Simulation summary

| compound | space group | functional | result |
|---|---|---|---|
| BiMn2O6Sr | I4mm, no. 107 | r²SCAN+U | spontaneous magnetization 0.70 T; spin polarization at the Fermi level 100 % |
| Al3Ge2PdZr3 | P-62m, no. 189 | r2SCAN | spontaneous magnetization 0.050 T; spin polarization at the Fermi level 44 % |
| Fe5Mn5Si6 | Amm2, no. 38 | r2SCAN | spontaneous magnetization 1.48 T; spin polarization at the Fermi level -45 % |
| Cd2NpO6Y | R3, no. 146 | r²SCAN+U | spontaneous magnetization 0.16 T |
| Ba3O6Ta | C2/m, no. 12 | r2SCAN | spontaneous magnetization 0.067 T; spin polarization at the Fermi level -100 % |
| Ba7Fe5Ge2O20 | R-3m | r²SCAN+U | spontaneous magnetization 0.15 T; spin polarization at the Fermi level 100 % |
| Fe6CoGe | R-3m | r2SCAN | spontaneous magnetization 2.18 T; spin polarization at the Fermi level -37 % |
| CrTiW | I4mm, no. 107 | r2SCAN | spontaneous magnetization 0.056 T; spin polarization at the Fermi level -31 % |